First-principles data

When MoZnN2 (space group P6_3mc) is calculated with r²SCAN, the crystallographic density Dx is 7.49 g/cm^3, the decomposition energy (negative if stable) is 8 meV atom⁻¹ and the cohesive energy per atom is 4.60 eV per atom.

We ran r²SCAN on AlZnON (space group Pca2_1) and found that its crystallographic density Dx is 4.61 g/cm^3, its decomposition energy (negative if stable) is 9 meV atom⁻¹ and its cohesive energy per atom is 4.86 eV per atom.

When V3SiN (space group Cmcm) is calculated with r²SCAN, the crystallographic density Dx is 5.76 g/cm^3, the decomposition energy (negative if stable) is 31 meV atom⁻¹, the cohesive energy per atom is 5.60 eV per atom and the total density of states (TDOS) at EF is 0.54 per eV per atom.

When SrCa3O4 (space group Pm-3m) is calculated with r²SCAN, the crystallographic density Dx is 3.83 g/cm^3, the decomposition energy (negative if stable) is 45 meV atom⁻¹ and the cohesive energy per atom is 5.54 eV per atom.